According to r2SCAN meta-GGA, AsTeI in P3m1 has an effective hole mass mh* along the direction of largest mass of 0.78 mₑ, a splitting between the top two valence bands at the VBM of 0.75 eV, a minimum interband spacing to the next-higher band over near-edge electron states of 0.26 eV, a minimum energy spacing between the highest and second-highest valence bands near the band edge of 0.62 eV and an average in-plane hole effective mass (r2SCAN) of 0.48 mₑ. According to r2SCAN meta-GGA, BeCN2 in Pc has an effective hole mass mh* along the direction of largest mass of 5.65 mₑ, a hole density-of-states effective mass of 1.43 mₑ, a splitting between the top two valence bands at the VBM of 0.96 eV and a minimum energy spacing between the highest and second-highest valence bands near the band edge of 0.90 eV. At the r²SCAN+rVV10 level, ClIn3S in R3c shows an effective hole mass mh* along the direction of largest mass of 2.53 mₑ, a splitting between the top two valence bands at the VBM of 0.92 eV, a minimum interband spacing to the next-higher band over near-edge electron states of 0.12 eV, a minimum energy spacing between the highest and second-highest valence bands near the band edge of 0.45 eV and a larger of the average electron and hole effective masses of 1.75 mₑ. At the a calculation of effective masses (r²SCAN on HSE06+D3's structure, without spin-orbit coupling) level, alpha-BrHfN shows an effective hole mass mh* along the direction of largest mass of 35.24 mₑ, a splitting between the top two valence bands at the VBM of 0.64 eV, a minimum interband spacing to the next-higher band over near-edge electron states of 1.01 eV and a minimum energy spacing between the highest and second-highest valence bands near the band edge of 0.60 eV. According to a calculation of effective masses (r²SCAN on HSE06's structure, without spin-orbit coupling), Ga2GeS2Si in P21/m (remark: or more) has an effective hole mass mh* along the direction of largest mass of 50 mₑ. According to r²SCAN+rVV10, NbS3Tl in Pnma has an effective hole mass mh* along the direction of largest mass of 1.94 mₑ, a splitting between the top two valence bands at the VBM of 0.19 eV, a minimum interband spacing to the next-higher band over near-edge electron states of 0.00 eV, a minimum energy spacing between the highest and second-highest valence bands near the band edge of 0.00 eV, an abs(Ec↑ − Ec↓) of 0.00 eV and a splitting between the spin-up and spin-down valence band maxima of 0.00 eV. According to r2SCAN meta-GGA, HgSn(BO3)2 in R-3 has an effective hole mass mh* along the direction of largest mass of 4.26 mₑ, a splitting between the top two valence bands at the VBM of 0.66 eV, a minimum vertical separation between the two lowest conduction bands near the CBM of 3.31 eV and a minimum energy spacing between the highest and second-highest valence bands near the band edge of 0.27 eV. At the r2SCAN meta-GGA level, scheelite-type O4PbW in I41/a shows an effective hole mass mh* along the direction of largest mass of 3.60 mₑ, a splitting between the top two valence bands at the VBM of 0.60 eV, a minimum interband spacing to the next-higher band over near-edge electron states of 0.38 eV and a minimum energy spacing between the highest and second-highest valence bands near the band edge of 0.20 eV. According to r²SCAN+rVV10, Tl2WO4 in P-3m1 has an effective hole mass mh* along the direction of largest mass of 3.31 mₑ, a splitting between the top two valence bands at the VBM of 0.98 eV, a minimum interband spacing to the next-higher band over near-edge electron states of 0.28 eV, a minimum energy spacing between the highest and second-highest valence bands near the band edge of 0.46 eV, an abs(Ec↑ − Ec↓) of 0.00 eV and a splitting between the spin-up and spin-down valence band maxima of 0.00 eV. According to r²SCAN+rVV10, HKS in R3m has an effective hole mass mh* along the direction of largest mass of 1.85 mₑ, a splitting between the top two valence bands at the VBM of 0.00 eV, a minimum vertical separation between the two lowest conduction bands near the CBM of 2.30 eV, a minimum energy spacing between the highest and second-highest valence bands near the band edge of 0.00 eV, an abs(Ec↑ − Ec↓) of 0.00 eV and a splitting between the spin-up and spin-down valence band maxima of 0.00 eV. At the r2SCAN meta-GGA level, LaLi2N3Si in C2/m shows an effective hole mass mh* along the direction of largest mass of 2.79 mₑ, a splitting between the top two valence bands at the VBM of 0.68 eV, a minimum interband spacing to the next-higher band over near-edge electron states of 0.42 eV, a minimum energy spacing between the highest and second-highest valence bands near the band edge of 0.59 eV, an abs(Ec↑ − Ec↓) of 0.00 eV and a splitting between the spin-up and spin-down valence band maxima of 0.00 eV. According to r2SCAN meta-GGA, BiSiTe3 in R-3 has an effective hole mass mh* along the direction of largest mass of 0.52 mₑ, a splitting between the top two valence bands at the VBM of 0.96 eV, a minimum interband spacing to the next-higher band over near-edge electron states of 0.49 eV, a minimum energy spacing between the highest and second-highest valence bands near the band edge of 0.86 eV and a r2SCAN n-type Fermi surface complexity factor Nv*K* of 1.0. At the r²SCAN+rVV10 level, Al3InP4 in R3m shows an effective hole mass mh* along the direction of largest mass of 22.5 mₑ, a splitting between the top two valence bands at the VBM of 0.00 eV, a minimum interband spacing to the next-higher band over near-edge electron states of 0.63 eV and a minimum energy spacing between the highest and second-highest valence bands near the band edge of 0.00 eV. At the r2SCAN meta-GGA level, BaLaSbSe in F-43m shows an effective hole mass mh* along the direction of largest mass of 0.86 mₑ, a splitting between the top two valence bands at the VBM of 0.00 eV, a minimum interband spacing to the next-higher band over near-edge electron states of 0.00 eV, a minimum energy spacing between the highest and second-highest valence bands near the band edge of 0.00 eV and a heaviest directional mass among electrons and holes of 0.86 mₑ. According to r2SCAN meta-GGA, Ca2O6WZn in P21/c has an effective hole mass mh* along the direction of largest mass of 2.66 mₑ, a splitting between the top two valence bands at the VBM of 0.08 eV, a minimum interband spacing to the next-higher band over near-edge electron states of 0.05 eV, a minimum energy spacing between the highest and second-highest valence bands near the band edge of 0.00 eV, an abs(Ec↑ − Ec↓) of 0.00 eV and a splitting between the spin-up and spin-down valence band maxima of 0.00 eV. According to r²SCAN+rVV10, CuPt-ordered GaInP2 has an effective hole mass mh* along the direction of largest mass of 1.19 mₑ, a splitting between the top two valence bands at the VBM of 0.00 eV, a minimum interband spacing to the next-higher band over near-edge electron states of 0.98 eV, a minimum energy spacing between the highest and second-highest valence bands near the band edge of 0.00 eV, an abs(Ec↑ − Ec↓) of 0.00 eV and a splitting between the spin-up and spin-down valence band maxima of 0.00 eV. At the r2SCAN meta-GGA level, CdO6Sn2Sr in R3 shows an effective hole mass mh* along the direction of largest mass of 6.15 mₑ, a splitting between the top two valence bands at the VBM of 0.16 eV, a minimum interband spacing to the next-higher band over near-edge electron states of 3.03 eV, a minimum energy spacing between the highest and second-highest valence bands near the band edge of 0.00 eV, an abs(Ec↑ − Ec↓) of 0.00 eV and a splitting between the spin-up and spin-down valence band maxima of 0.00 eV. According to r2SCAN meta-GGA, NaOSbSr2 in Cmcm has an effective hole mass mh* along the direction of largest mass of 1.37 mₑ, a splitting between the top two valence bands at the VBM of 0.10 eV, a minimum interband spacing to the next-higher band over near-edge electron states of 0.86 eV, a minimum energy spacing between the highest and second-highest valence bands near the band edge of 0.05 eV, an abs(Ec↑ − Ec↓) of 0.00 eV and a splitting between the spin-up and spin-down valence band maxima of 0.00 eV. At the r²SCAN+rVV10 level, ClInO in Pmmn shows an effective hole mass mh* along the direction of largest mass of 15.39 mₑ, a splitting between the top two valence bands at the VBM of 0.00 eV, a minimum interband spacing to the next-higher band over near-edge electron states of 2.57 eV, a minimum energy spacing between the highest and second-highest valence bands near the band edge of 0.00 eV and an average in-plane electron effective mass of 0.32 mₑ. At the r2SCAN meta-GGA level, Ag2BrCl in Amm2 shows an effective hole mass mh* along the direction of largest mass of 5.78 mₑ, a splitting between the top two valence bands at the VBM of 0.25 eV, a minimum interband spacing to the next-higher band over near-edge electron states of 2.35 eV and a minimum energy spacing between the highest and second-highest valence bands near the band edge of 0.21 eV. According to r²SCAN+rVV10, CsI3Tl in R-3 has an effective hole mass mh* along the direction of largest mass of 0.73 mₑ, a splitting between the top two valence bands at the VBM of 0.71 eV, a minimum interband spacing to the next-higher band over near-edge electron states of 4.03 eV, a minimum energy spacing between the highest and second-highest valence bands near the band edge of 0.62 eV, a heaviest directional mass among electrons and holes of 0.73 mₑ and a greater of the density-of-states masses mde and mdh of 3.36 mₑ. According to r2SCAN meta-GGA, PbS4Tl2Zr in C2/c has an effective hole mass mh* along the direction of largest mass of 0.65 mₑ, a splitting between the top two valence bands at the VBM of 0.94 eV, a minimum interband spacing to the next-higher band over near-edge electron states of 0.47 eV, a minimum energy spacing between the highest and second-highest valence bands near the band edge of 0.68 eV and a larger of the average electron and hole effective masses of 0.41 mₑ. At the r2SCAN meta-GGA level, CaI2 in P-3m1 shows an effective hole mass mh* along the direction of largest mass of 1.91 mₑ, a splitting between the top two valence bands at the VBM of 0.23 eV, a minimum interband spacing to the next-higher band over near-edge electron states of 1.62 eV, a minimum energy spacing between the highest and second-highest valence bands near the band edge of 0.17 eV and an average in-plane hole effective mass (r2SCAN) of 1.91 mₑ. According to r²SCAN+rVV10, Te3Th in P21/m has an effective hole mass mh* along the direction of largest mass of 1.83 mₑ, a splitting between the top two valence bands at the VBM of 0.11 eV, a minimum interband spacing to the next-higher band over near-edge electron states of 0.19 eV, a minimum energy spacing between the highest and second-highest valence bands near the band edge of 0.00 eV and a larger of the average electron and hole effective masses of 1.18 mₑ. At the r2SCAN meta-GGA level, AgNaSe4W in I222 shows an effective hole mass mh* along the direction of largest mass of 1.32 mₑ, a splitting between the top two valence bands at the VBM of 0.34 eV, a minimum interband spacing to the next-higher band over near-edge electron states of 0.33 eV, a minimum energy spacing between the highest and second-highest valence bands near the band edge of 0.13 eV and an average in-plane hole effective mass (r2SCAN) of 0.93 mₑ. At the r²SCAN+rVV10 level, As2Cd4CsI3 in P42/mmc shows an effective hole mass mh* along the direction of largest mass of 44.97 mₑ, a splitting between the top two valence bands at the VBM of 0.00 eV, a minimum interband spacing to the next-higher band over near-edge electron states of 0.12 eV, a minimum energy spacing between the highest and second-highest valence bands near the band edge of 0.00 eV, an abs(Ec↑ − Ec↓) of 0.00 eV and a splitting between the spin-up and spin-down valence band maxima of 0.00 eV. According to r2SCAN meta-GGA, BaO6RaSn2 in P-6m2 has an effective hole mass mh* along the direction of largest mass of 13.67 mₑ, a splitting between the top two valence bands at the VBM of 0.08 eV, a minimum interband spacing to the next-higher band over near-edge electron states of 0.73 eV, a minimum energy spacing between the highest and second-highest valence bands near the band edge of 0.00 eV, an abs(Ec↑ − Ec↓) of 0.00 eV and a splitting between the spin-up and spin-down valence band maxima of 0.00 eV. According to r2SCAN meta-GGA, Mg2ZnTeO6 in P-1 has an effective hole mass mh* along the direction of largest mass of 9.33 mₑ, a splitting between the top two valence bands at the VBM of 0.44 eV, a minimum interband spacing to the next-higher band over near-edge electron states of 1.88 eV, a minimum energy spacing between the highest and second-highest valence bands near the band edge of 0.08 eV, an abs(Ec↑ − Ec↓) of 0.00 eV and a splitting between the spin-up and spin-down valence band maxima of 0.00 eV. According to r²SCAN+rVV10, Hg5O10Re2 in P21/c has an effective hole mass mh* along the direction of largest mass of 3.44 mₑ, a splitting between the top two valence bands at the VBM of 0.23 eV, a minimum interband spacing to the next-higher band over near-edge electron states of 1.25 eV, a minimum energy spacing between the highest and second-highest valence bands near the band edge of 0.00 eV, an abs(Ec↑ − Ec↓) of 0.00 eV and a splitting between the spin-up and spin-down valence band maxima of 0.00 eV. At the r2SCAN meta-GGA level, S2SnSr in Pm shows an effective hole mass mh* along the direction of largest mass of 1.23 mₑ, a splitting between the top two valence bands at the VBM of 2.62 eV, a minimum interband spacing to the next-higher band over near-edge electron states of 1.24 eV, a minimum energy spacing between the highest and second-highest valence bands near the band edge of 2.29 eV and a heaviest directional mass among electrons and holes of 1.23 mₑ. At the r2SCAN meta-GGA level, In2P2Sr in R-3m shows an effective hole mass mh* along the direction of largest mass of 0.60 mₑ, a splitting between the top two valence bands at the VBM of 1.18 eV and a larger of the average electron and hole effective masses of 0.18 mₑ. According to r2SCAN meta-GGA, ZnGeTeO6 in P312 has an effective hole mass mh* along the direction of largest mass of 14.204 mₑ and a splitting between the top two valence bands at the VBM of 0.40 eV.